Cr₃Sn in Pm3̄n, in the unit cell of Mo₃Sn / DFT-PBEsol / near-Fermi-level density of states (DOS, window half-width ≈ 0.2 eV) 1.267 states/eV per atom / largest single-site spin moment (m_max) 0.000 μB
LuLiSn₂ in P4/nmm / r²SCAN+D3(BJ) / near-Fermi-level density of states (DOS, window half-width ≈ 0.2 eV) 0.488 states/eV per atom
Cu3GaTe4 in I-42m, on the lattice of Ag3GaTe4 / DFT-PBEsol / near-Fermi-level density of states (DOS, window half-width ≈ 0.2 eV) 0.719 states/eV per atom / Hill-averaged shear modulus G_H 15.46 GPa / Hill Young's modulus E_H 38.55 GPa / elastic stiffness coefficient c11 38.80 GPa / elastic stiffness coefficient c12 18.32 GPa / elastic stiffness coefficient c13 18.50 GPa
Ti₄C₃Pb in R3̄m / AM05 / near-Fermi-level density of states (DOS, window half-width ≈ 0.2 eV) 0.473 states/eV per atom
IrNiCuAl₂ in P3m1, pressurized to 3 GPa / DFT-PBEsol / near-Fermi-level density of states (DOS, window half-width ≈ 0.2 eV) 0.443 states/eV per atom
Hf2VS6 in R-3 / r²SCAN+D3(BJ) (remark: doubtful) / near-Fermi-level density of states (DOS, window half-width ≈ 0.2 eV) 0.356 states/eV per atom
Ti3NbC2N2 in R3m, -1.5% uniaxial strain along [11-20] / DFT-r2SCAN / near-Fermi-level density of states (DOS, window half-width ≈ 0.2 eV) 0.358 states/eV per atom / total energy per atom referenced to zero strain 3.347 meV per atom / uniaxial stress (tension positive) -7.162 GPa
Ga₂Zr₆SO in Fm3̄m / DFT-PBEsol / near-Fermi-level density of states (DOS, window half-width ≈ 0.2 eV) 0.708 states/eV per atom
Ag₄SrCS in P6̄m2, in the unit cell of Na₄SrCS / DFT-PBEsol / near-Fermi-level density of states (DOS, window half-width ≈ 0.2 eV) 0.376 states/eV per atom
MoC₂ in P6/mmm, in the unit cell of MoB₂ / WC / near-Fermi-level density of states (DOS, window half-width ≈ 0.2 eV) 0.695 states/eV per atom / average band velocity magnitude at E_F 6.005 10⁵ m/s
U3Si in I4/mmm / r²SCAN-L / near-Fermi-level density of states (DOS, window half-width ≈ 0.2 eV) 2.159 states/eV per atom / ΔE relative to Pm3̄m -24.13 meV per atom
CoFe₇ in Fm3̄m, in the unit cell of CoCu₇ / DFT-HSE06 / near-Fermi-level density of states (DOS, window half-width ≈ 0.2 eV) 0.634 states/eV per atom / spin polarisation near the Fermi level -63.08 % / largest single-site spin moment (m_max) 3.158 μB
YWO4 in Cmmm, +1.5% biaxial strain in the (010) plane / DFT-r2SCAN / near-Fermi-level density of states (DOS, window half-width ≈ 0.2 eV) 0.407 states/eV per atom / total energy per atom referenced to zero strain 9.041 meV per atom / average in-plane normal stress (+ tensile, − compressive) 7.510 GPa
YPd₄Cu₂Si in R3̄m / DFT-r2SCAN / near-Fermi-level density of states (DOS, window half-width ≈ 0.2 eV) 0.440 states/eV per atom
CsBe₄Bi₃ in P4/mmm / LDA (VWN) / near-Fermi-level density of states (DOS, window half-width ≈ 0.2 eV) 0.070 states/eV per atom
CaAuSb in P6₃mc, biaxially strained by +1.6% in the (101̄0) plane / r²SCAN-L (remark: doubtful: the average over energy may be far from the value at the Fermi level itself, and can even change the other way) / near-Fermi-level density of states (DOS, window half-width ≈ 0.2 eV) 0.041 states/eV per atom
Sr₂Co₃Sb₄ in P4̄m2 / DFT-PBEsol / near-Fermi-level density of states (DOS, window half-width ≈ 0.2 eV) 0.734 states/eV per atom / spin polarisation near the Fermi level -6.82 % / Hill-averaged shear modulus G_H 37.06 GPa / Hill Young's modulus E_H 95.03 GPa / elastic stiffness coefficient c11 137.5 GPa / elastic stiffness coefficient c12 43.82 GPa
Sc₂Y₂GaAs₅ in R3̄m / r²SCAN+SOC / near-Fermi-level density of states (DOS, window half-width ≈ 0.2 eV) 0.162 states/eV per atom
Sr2Ni2SiGe5 in Amm2 / DFT-r2SCAN / near-Fermi-level density of states (DOS, window half-width ≈ 0.2 eV) 0.362 states/eV per atom
InAlNSb in P2₁/m / DFT (LDA) / near-Fermi-level density of states (DOS, window half-width ≈ 0.2 eV) 0.189 states/eV per atom
Au6In2Sn in C2/m / DFT-PBEsol / near-Fermi-level density of states (DOS, window half-width ≈ 0.2 eV) 0.314 states/eV per atom
A15 Nb₃Ir, ε_[111] = +1%, uniaxial / WC / near-Fermi-level density of states (DOS, window half-width ≈ 0.2 eV) 0.663 states/eV per atom
La2Sc4Sb2S in Cm / DFT-HSE06 / near-Fermi-level density of states (DOS, window half-width ≈ 0.2 eV) 0.648 states/eV per atom
RhRu6 in R-3m / SG4 / near-Fermi-level density of states (DOS, window half-width ≈ 0.2 eV) 1.046 states/eV per atom
aluminum diboride in P6/mmm, ε_[112̄0] = +2%, uniaxial / r²SCAN+rVV10 / near-Fermi-level density of states (DOS, window half-width ≈ 0.2 eV) 0.116 states/eV per atom / total energy per atom referenced to zero strain 6.194 meV per atom / uniaxial stress (tension positive) 11.38 GPa
TaMo₂C₂ in R3̄m / DFT-r2SCAN / near-Fermi-level density of states (DOS, window half-width ≈ 0.2 eV) 0.459 states/eV per atom
Hf3TaFe4 in P4/mmm / WC / near-Fermi-level density of states (DOS, window half-width ≈ 0.2 eV) 0.592 states/eV per atom / spin polarisation near the Fermi level 58.78 % / largest single-site spin moment (m_max) 0.665 μB / MAE per atom (> 0 for easy axis) 0.000 meV per atom / uniaxial magnetocrystalline anisotropy constant K_u (positive for easy axis) -0.002 MJ/m³ / orbital magnetic moment of the most magnetic element 0.016 μB
NbO in Pm-3m, +4.5% shear strain between [001] and [110] / OFR2 / near-Fermi-level density of states (DOS, window half-width ≈ 0.2 eV) 0.382 states/eV per atom / total energy per atom referenced to zero strain 8.866 meV per atom / shear stress component 5.160 GPa
Zr4PtGa in I422 / DFT-PBEsol / near-Fermi-level density of states (DOS, window half-width ≈ 0.2 eV) 1.001 states/eV per atom
ZrIr2Pt in P4/mmm / vdW-DF-cx / near-Fermi-level density of states (DOS, window half-width ≈ 0.2 eV) 0.483 states/eV per atom / average band velocity magnitude at E_F 5.808 10⁵ m/s / Hill-averaged shear modulus G_H 160.0 GPa / Hill Young's modulus E_H 404.2 GPa / elastic stiffness coefficient c11 447.3 GPa / elastic stiffness coefficient c12 195.6 GPa
InTa₃Bi₅ in P6/mmm, biaxially strained by -1% in the (101̄0) plane / rev-vdW-DF2 / near-Fermi-level density of states (DOS, window half-width ≈ 0.2 eV) 0.534 states/eV per atom
Hf₃NbCN₂ in Imm2, ε_[001] = +1%, uniaxial / DFT-PBEsol / near-Fermi-level density of states (DOS, window half-width ≈ 0.2 eV) 0.426 states/eV per atom / total energy per atom referenced to zero strain 1.489 meV per atom / uniaxial stress (tension positive) 3.906 GPa